Calculated properties

Ti6AuGa5(001) (space group Immm, No. 71), 11.8 Å film | r2SCAN | average nearest-neighbor distance ⟨dNN⟩: 2.755 angstrom | z_max − z_min of the slab's atomic positions: 10.11 angstrom | shortest interatomic distance: 2.732 angstrom
MgLaZnIn(110) (space group F-43m, No. 216), 7.7 Å film | HSE06 | calculated bandgap: 0.00 eV
HgGa2Se3Te (space group P1, No. 1), neutral Ga vacancy defect (Vac_Ga) (site 2 of 2), 35-atom cell | CAM-B3LYP | calculated maximum bandgap in the neighbourhood of the Fermi energy: 3.572 eV | calculated HOMO-LUMO energy gap ΔEHL: 3.572 eV | net spin magnetic moment per cell: 1 μB | maximum local spin moment: 0.337 μB
PbC2N2S2 (space group C2/c) | LDA | calculated maximum bandgap in the neighbourhood of the Fermi energy: 2.526 eV | calculated HOMO-LUMO energy gap ΔEHL: 2.526 eV
TaW3S8 (space group Imm2), neutral W vacancy (site 1 of 2), 24-atom cell | r2SCAN+D3(BJ) | average DOS within approximately ±0.4 eV of the Fermi level: 0.334 states/eV per atom
Cs2HfBr4ClI (space group I4mm) | r2SCAN | formation energy from the elements: -2.02 eV atom⁻¹
BaIrRhP2(100) (space group I-4m2, No. 119), 5.9 Å film | HSE06 (remark: doubtful: the cells may differ in a second way, such as a distortion that only some of them made, so their differences needn't come from the stated change) | work function φ: 4.14 eV
ordered Ge1.5Si1.5N4 (space group P-6, No. 174), substitutional Bi impurity at the Si site (Bi_Si), 1 in 6 | PBEsol (remark: doubtful: the k-mesh, or the interpolation on it, may be too coarse) | net spin magnetic moment per cell: 0.499 μB | maximum local spin moment: 0.090 μB
YHfSb, (100) film, about 8 Å thick (on the ordered crystal's own axes), with Lu for the outermost Y | PBEsol | average DOS within approximately ±0.2 eV of the Fermi level: 1.096 states/eV per atom
ZrTa2 (space group Fd-3m, No. 227) | r2SCAN-L | average DOS within approximately ±0.4 eV of the Fermi level: 1.898 states/eV per atom
Ti3Mn4Cr (space group Im-3m, No. 229) | PBEsol | average DOS within approximately ±0.4 eV of the Fermi level: 0.822 states/eV per atom | spin polarization ratio near the Fermi energy: -19.21 % | maximum local spin moment: 0.549 μB | E_mix (ref. Ti3Cr5 and Ti3Mn5, both Im-3m): -79.97 meV per atom
Y5Ge3C (space group P6_3/mcm, No. 193), substitutional Sn impurity at the Ge site (Sn_Ge), 16.7% Sn | LDA | average DOS within approximately ±0.4 eV of the Fermi level: 0.541 states/eV per atom
TaV2Ru (space group F-43m, No. 216), neutral vanadium vacancy defect (Va_V) (next to 4 Ta and 4 V), 32-atom cell, from the pure elements | r2SCAN+SOC | energy of formation: 1.85 eV
NbWCo6 (space group P-6m2, No. 187) | HSE03 | average DOS within approximately ±0.4 eV of the Fermi level: 0.603 states/eV per atom
Cs4RhO4 (space group C2/m, No. 12), substitutional N impurity at the O site (N_O), 1 in 16 | HSE06 | lattice parameter along the a axis: 10.70 angstrom | b: 6.740 angstrom | c-axis lattice parameter: 7.081 angstrom | average distance from the impurity site to its closest neighbour: 1.669 angstrom | volumetric strain based on volume per atom: 3.853 %
PtPd3Se8 (space group C2/m, No. 12), sheet, 2 layers | rVV10 | average DOS within approximately ±0.2 eV of the Fermi level: 0.413 states/eV per atom
Ga2Al2BAs5 (space group Cm, No. 8) | HSE06 | calculated maximum bandgap in the neighbourhood of the Fermi energy: 1.490 eV | calculated HOMO-LUMO energy gap ΔEHL: 1.490 eV
rock-salt indium monoselenide(001) (space group Fm-3m, No. 225), 17.4 Å film | HSE12s | calculated bandgap: 0.00 eV; vs expt.: bulk InSe (γ, R3m): band gap = 1.25 eV (single crystal, 298 K, PL peak energy, exfoliated multilayer flake about 20 nm thick, photoluminescence)
CaOBr (space group C2/m), sheet, 2 layers | mBEEF | ionization potential (IP): 8.12 eV
La10N2O4Se7S (space group Cm) | HSE06 | calculated bandgap: 2.28 eV
MgPb2Sn2S5(11-20) (space group R3m, No. 160), 6.0 Å film | HSE06 | ionization potential (IP): 4.75 eV
Zr6MnSi2 (space group P31m), neutral Mn interstitial, 27-atom cell | r2SCAN | largest host-atom relaxation distance: 1.284 angstrom
Mg2Rh6C(111) (space group Fm-3m, No. 225), 4.5 Å film | r2SCAN+D3(BJ) | calculated bandgap: 0.00 eV
TiFePt2(100) (space group I4/mmm, No. 139), 7.7 Å film | r2SCAN (remark: doubtful) | calculated bandgap: 0.00 eV